First-principles data

formula; space group; system; functional; peak figure of merit with holes at 600 K for the lattice scaled from 300 K
Bi2Se2S; R-3m, #166; -; derived from AMSET without the carriers' screening of phonons (r²SCAN's bands fitted to HSE06's, with spin-orbit coupling), and from the phonons' Boltzmann equation (r²SCAN+D4); 0.29
Ag2ZnSiS4; Pc; -; derived from AMSET without the carriers' screening of phonons (r²SCAN's bands fitted to HSE06's, with spin-orbit coupling), and from the phonons' Boltzmann equation (r²SCAN); 0.477
In2Te2Se; Cc, #9; -; derived from AMSET without the carriers' screening of phonons (r²SCAN's bands fitted to HSE06's, with spin-orbit coupling), and from the phonons' Boltzmann equation (r²SCAN+rVV10); 0.363
Sr3P2 (tristrontium diphosphide); I-42d, #122; -; derived from AMSET without the carriers' screening of phonons (r²SCAN's bands fitted to HSE06's, with spin-orbit coupling), and from the phonons' Boltzmann equation (r²SCAN+rVV10); 0.232
HgZnS2; R3m, #160; -; derived from AMSET without the carriers' screening of phonons (r²SCAN's bands fitted to HSE06's, with spin-orbit coupling), and from the phonons' Boltzmann equation (r²SCAN+rVV10); 0.558
AgCuZnSiTe4; I-4, #82; -; derived from AMSET without the carriers' screening of phonons (r²SCAN's bands fitted to HSE06's, with spin-orbit coupling), and from the phonons' Boltzmann equation (r²SCAN+rVV10); 0.66
HgCdS2; Pna21; -; derived from AMSET without the carriers' screening of phonons (r²SCAN's bands fitted to HSE06's, with spin-orbit coupling), and from the phonons' Boltzmann equation (r²SCAN); 0.827
Cu2InAlSe3S; P1, #1; -; derived from AMSET without the carriers' screening of phonons (r²SCAN's bands fitted to HSE06's, with spin-orbit coupling), and from the phonons' Boltzmann equation (r²SCAN); 0.422
chalcopyrite AIS; -; -; derived from AMSET without the carriers' screening of phonons (r²SCAN's bands fitted to HSE06's, with spin-orbit coupling), and from the phonons' Boltzmann equation (r²SCAN); 0.79
Sr2P2Se6; P2_1/c, #14; -; derived from AMSET without the carriers' screening of phonons (r²SCAN's bands fitted to HSE06's, with spin-orbit coupling), and from the phonons' Boltzmann equation (r²SCAN+rVV10); 0.189
paraelectric tin hypothiodiphosphate; -; -; derived from AMSET without the carriers' screening of phonons (r²SCAN's bands fitted to HSE06's, with spin-orbit coupling), and from the phonons' Boltzmann equation (r²SCAN+rVV10); 0.6
Mg2ZnS3; Cmc21; temperature: 300; derived from AMSET without the carriers' screening of phonons (r²SCAN's bands fitted to HSE06's, with spin-orbit coupling), and from the phonons' Boltzmann equation (r²SCAN+rVV10); 0.065
chalcopyrite cadmium tin diphosphide; -; -; derived from AMSET without the carriers' screening of phonons (r²SCAN's bands fitted to HSE06's, with spin-orbit coupling), and from the phonons' Boltzmann equation (r²SCAN); 0.246
ZnBe2Te3; Cc, #9; -; derived from AMSET without the carriers' screening of phonons (r²SCAN's bands fitted to HSE06's, with spin-orbit coupling), and from the phonons' Boltzmann equation (r²SCAN+rVV10); 0.104
TaRuSb; F-43m; -; derived from AMSET without the carriers' screening of phonons (r²SCAN's bands fitted to HSE06's, with spin-orbit coupling), and from the phonons' Boltzmann equation (r²SCAN); 0.3
CaCd2S3; Imm2, #44; -; derived from AMSET without the carriers' screening of phonons (r²SCAN's bands fitted to HSE06's, with spin-orbit coupling), and from the phonons' Boltzmann equation (r²SCAN+rVV10); 0.185
BeSiSb2; I-42d, #122; -; derived from AMSET without the carriers' screening of phonons (r²SCAN's bands fitted to HSE06's, with spin-orbit coupling), and from the phonons' Boltzmann equation (r²SCAN+rVV10); 0.095
Y2SeS2; Immm, #71; -; derived from AMSET without the carriers' screening of phonons (r²SCAN's bands fitted to HSE06's, with spin-orbit coupling), and from the phonons' Boltzmann equation (r²SCAN+rVV10); 0.082
RhSnS; P21/c; -; derived from AMSET without the carriers' screening of phonons (r²SCAN's bands fitted to HSE06's, with spin-orbit coupling), and from the phonons' Boltzmann equation (r²SCAN+rVV10); 0.342